the gas-phase dissociation OsMe2⁺ → OsMe + CH3⁺ was studied in ωB97M-V//ωB97X-D3(BJ) (remark: not checked against measurements), where its dissociation energy D_0 equals 4.93 eV.
Within optB88-vdW//PBE0-D3(BJ), the gas-phase reaction H2O → OH + H (remark: not checked against measurements) is found to have a ΔrH(298 K) of 493.8 kJ mol⁻¹.
the surface reaction CoH* + H* → Co* + H2* on the Si-terminated CoSi2(111) surface was studied in optB88-vdW//rev-vdW-DF2 (remark: this method puts whole depositions too far uphill), where its energy of reaction with all species adsorbed separately equals 0.38 eV.
Within LAK on r2SCAN geometries, an O atom (bonded to 1 In and 3 Zn; 3.13 Å from the defect) at an O vacancy holding two H (charge +2; as one H on metal and a hydroxyl; the missing O was bonded to 1 In, 1 Ga and 1 Zn; nearest metals Zn at 1.7 Å, Ga at 2.0 Å, In at 2.8 Å, Zn at 3.3 Å and Zn at 3.3 Å) in In-Ga-Zn oxide (amorphous, 5:1:6 metal atomic ratio) (remark: such values missed their lab check; a learned potential made the glass) is found to have a ¹⁷O quadrupole coupling constant (C_Q) of 1.84 MHz.
Within HSE06 hybrid DFT, the B_{Si}-P_{Si} complex in α-quartz SiO2 (charge +1, spin 1/2, about C1 symmetry, nucleus: P with 4 O at 1.51 to 1.54 Å, part of the defect, 3.87 Å from the atom with the most spin) (remark: the isotropic part lacks core polarization) is found to have a ³¹P isotropic hyperfine interaction a_iso of -2.82 MHz and a ³¹P anisotropic hyperfine coupling constant b (A∥ = a + 2b) of 0.38 MHz.
Within PBEsol ΔSCF on r2SCAN+rVV10 geometries, a C atom (bonded to 3 H and N; one of 6 alike) of intact adsorbed SiH(NMe2)3 on clean Ru(0001) surface (coverage 0.99 per nm²) (remark: its lab check passed, but had no case like this; at best metastable, as a reacted form is lower) is found to have a C 1s binding energy (referenced to the Fermi level, calibrated to one measured line) of 285.72 eV.
Within PBE0-D3(BJ)//ωB97X-D3(BJ), the gas-phase dissociation Sn(iPr) → Sn + iPr (remark: not checked against measurements; an atom's spin-orbit lowering may be too small) is found to have a bond dissociation energy (BDE) at 0 K of 1.79 eV.
Interstitial O in wurtzite GaN [P63mc] (neutral, 1e20 defects/cm³) was studied in r2SCAN + T-matrix and Boltzmann transport (remark: this method missed its lab check; rough, as an atom is too loosely held to be harmonic), where its average phonon-defect relaxation rate 1/τ at 1 THz, force-constant change only equals 0.53 ns⁻¹, its average phonon-defect relaxation rate 1/τ at 1.5 THz, force-constant change only equals 3.6 ns⁻¹, its average phonon-defect relaxation rate 1/τ at 2 THz, force-constant change only equals 18 ns⁻¹, its average phonon-defect relaxation rate 1/τ at 3 THz, force-constant change only equals 94 ns⁻¹, its average phonon-defect relaxation rate 1/τ at 4 THz, force-constant change only equals 57 ns⁻¹ and its average phonon-defect relaxation rate 1/τ at 6 THz, force-constant change only equals 32 ns⁻¹.
Within LAK on r2SCAN geometries, an O atom (bonded to 2 Ga and 1 Zn; 2.87 Å from the defect) at an O vacancy holding one H (charge -1; as H on metal; the missing O was bonded to 1 In, 2 Ga and 1 Zn; nearest metals Zn at 1.8 Å, In at 2.2 Å, Ga at 2.4 Å, Ga at 3.1 Å and Zn at 3.4 Å) in In-Ga-Zn oxide (amorphous, 1:2:1 metal atomic ratio) (remark: such values missed their lab check; a learned potential made the glass; it may ionize in a larger cell; metals trap two of the electrons, and in HSE06 such forms are almost never as stable as charge +1) is found to have a ¹⁷O quadrupole coupling constant (C_Q) of 5.08 MHz.
The reaction [C5H7O2]* + Ru(PhEt)(Et-chd) → [C5H7O2]Ru(PhEt)* + Et-chd (Ru(PhEt)(Et-chd) = (1-ethyl-1,4-cyclohexadiene)(ethylbenzene)ruthenium) at a full inhibitor layer of acetylacetone (enol) (bound by Hacac + NH2* → C5H7O2* + NH3; 3.4 per nm²) on NH2/NH-terminated amorphous Si3N4 (4.3 NH2/nm², 4.3 NH/nm²) (1.16 nm² cell, gas at 10 Pa) was studied in transition-state theory on r2SCAN+rVV10 (remark: not checked against measurements; crowded by its periodic images; from a constrained structure, not a true saddle; its edge-sharing tetrahedra may be unusually reactive; one patch of a glass that a learned potential made; the products lie above the transition state; the slab has a lower form; with estimated vibrations), where its log10 of the site-normalised net rate (s⁻¹) at 150 °C, parallel reactions not considered equals -25.4, its log10 of the site-normalised net rate (s⁻¹) at 250 °C, parallel reactions not considered equals -20.5 and its log10 of the site-normalised net rate (s⁻¹) at 350 °C, parallel reactions not considered equals -17.2.
gaseous SbH2Et⁻ (doublet, anion of: ethyldihydridoantimony) was studied in ωB97X-D3(BJ) (remark: the ion is at best metastable), where its min. Sb-H distance (centre to ligand) equals 1.736 Å, its center-to-ligand d_max(Sb–H) equals 1.828 Å, its Sb–C distance (center to ligand) equals 2.321 Å, its smallest C–Sb–H bond angle equals 82 °, its largest C–Sb–H bond angle equals 132 ° and its H–Sb–H angle equals 84 °.
Within r2SCAN + T-matrix and Boltzmann transport, the Li_{i} defect in Si-I (charge +1, no free-carrier scattering, 1e20 defects/cm³, 300 K, relaxation-time approximation) (remark: this method missed its lab check on dopants that give free carriers) is found to have a 50% accumulation frequency of the lattice thermal conductivity of 2.4 THz and a phonon MFP at 50% thermal conductivity accumulation of 760 nm.
AlEt3 adsorbed on bare Cu2O(111) (coverage 0.81 per nm², intact) was studied in r2SCAN+rVV10 (remark: distant slab atoms move, so it may depend on the cell's size; the surface is metastable, as it has a lower form; at best metastable, as a reacted form is lower in r2SCAN+rVV10), where its Bader charge on the adsorbate (net, positive for electron loss) equals 0.36 e and its ΔE_vac on adsorption equals -0.65 eV.
An O atom (bonded to Mo, and to Mo of the surface) of intact adsorbed MoO2Cl2 on bare Mo(110) (coverage 0.89 per nm²) was studied in PBEsol ΔSCF on r2SCAN+rVV10 geometries (remark: not checked against measurements; partly dissociated, with a bond stretched by over 18%; at best metastable, as a reacted form is lower), where its ΔEB(O 1s) relative to Mo-bonded O in MoO2Cl2 gas with the surface's pre-adsorption work function added equals -3.60 eV.
Solute Ti atoms in tetragonal WSi2 [I4/mmm, no. 139] (rich limits set by the pure elements or spontaneous vacancies, ignoring other compounds) was studied in PBEsol on r2SCAN geometries (remark: the same calculation in r2SCAN missed its lab check; may not be converged with the cell's size; this route is in doubt), where its equilibrium activation energy for diffusion by the W vacancy mechanism, relative to its most stable site (W-rich limit) equals 9.85 eV and its activation energy for W-vacancy-mediated diffusion at equilibrium under Si-rich conditions, referenced to the most stable site equals 8.52 eV.
Within RPBE at r2SCAN's lattice, the B_{Si} defect in zircon-type HfSiO4 (charge -1, D2d symmetry, local vibrational mode: the 2nd highest of 3, 2-fold degenerate, in a phonon gap) (remark: its lab check passed, but had no case like this) is found to have a harm. freq. of 793 1/cm.
Ti8C5 [R-3m] (r2SCAN structure) was studied in PBEsol + Boltzmann transport with a constant mean free path (remark: the same calculation in r2SCAN missed its lab check), where its ordinary low-field Hall coefficient RH for B ∥ a at 295 K (negative for electrons) equals 3.37 ×10⁻¹⁰ m³/C, its normal Hall coefficient at 295 K in a weak magnetic field parallel to c (negative for n-type conduction) equals -0.023 ×10⁻¹⁰ m³/C and its directionally averaged low-field Hall coefficient R0 at T = 295 K equals 2.24 ×10⁻¹⁰ m³/C.
Within ωB97M-V//ωB97X-D3(BJ), gaseous IrClBr (name: bromochloroiridium) is found to have a spin multiplicity of the ground state of 4.
Within r2SCAN meta-GGA, substitutional N on the O site in amorphous In-Zn-O (In:Zn = 1:1) (charge -1, as a nitride ion, with N bonded to Zn at 1.97 Å, In at 2.06 Å, In at 2.18 Å, In at 2.31 Å) (remark: a learned potential made the glass) is found to have a highest defect-mode frequency in the harmonic, fixed-host approximation of 665 1/cm and a net Bader charge of that nitrogen atom of -1.51 e.
The C_{O} defect in cubic In2O3 (in its lowest form at each charge) was studied in DD-r2SCAN (remark: not checked against measurements), where its lowest principal value of the elastic dipole tensor for q = +2, EF = E_VBM (positive = expansive) equals 7.4 eV, its intermediate principal component of the defect elastic dipole in charge state +2, Fermi energy at the valence-band maximum, positive for a defect that expands the host equals 17.3 eV and its P1 in the +2 charge state for EF = Ev (elastic dipole principal values ordered P1 ≥ P2 ≥ P3, positive for dilatation of the crystal) equals 19.0 eV.
Se_As at the (111) CTB in cubic BAs [F-43m, no. 216] (a rotation twin, charge +1) was studied in r2SCAN (VASP) (remark: not checked against measurements; uncertain by about 0.005 eV from the potential step across the fault), where its dopant segregation energy at the site closest to the fault plane, taken from the side of the polar fault with the lower dopant energy, negative values meaning segregation is favored equals 0.014 eV and its dopant segregation energy at the most favorable site near the fault, taken from the side of the polar fault with the lower dopant energy, negative values meaning segregation is favored equals -0.003 eV.
K adatom on suspended graphene with a 5-7 tilt grain boundary (misorientation angle 21.8°) was studied in rev-vdW-DF2 on r2SCAN+rVV10 geometries (remark: the same calculation in r2SCAN+rVV10 missed its lab check), where its −ΔE_ads at the most stable site, relative to the free atom equals 1.68 eV, its transition-state energy for penetration relative to the free atom equals 11.47 eV, its energy relative to an adatom on the pristine sheet at its deepest site equals -0.43 eV and its energy of the penetration transition state referenced to the adatom on the pristine sheet equals 12.72 eV.
Within PBE0-D3(BJ)//ωB97X-D3(BJ), the gas-phase dissociative electron attachment e⁻ + GaMe2(NEt2) → GaMe2 + NEt2⁻ (remark: not checked against measurements) is found to have a thermodynamic threshold energy at 0 K of 2.64 eV.
The reaction B-N + H2 → B-H + H-N of one molecule with one B-N bond in sp²-bonded amorphous phase of BN (lowest found in a search over such bonds) was studied in r2SCAN+rVV10 (remark: this method missed its lab check on reaction energies; the glass is a bond-switching model), where its reaction energy ΔE referenced to the isolated molecule and the bare glass, negative if favorable equals -2.57 eV.